First-principles data

Within HSE06-D3(BJ)//r2SCAN+rVV10, MoCl5 adsorbed on a full inhibitor layer of tris(dimethylamino)(methyl)silane (bound by SiMe(NMe2)3 + H* → SiC5H15N2* + C2H7N; 1.4 per nm²) on amorphous SiO2 with 4.1 OH per nm² (1.45 nm² cell) (remark: not checked against measurements; its electronic state is in doubt; one patch of a glass that a learned potential made; the adsorbed precursor is ionized, so this holds only at about one per cell; the slab has a lower form) is found to have a molecular E_ads, negative for exothermic adsorption of -0.73 eV.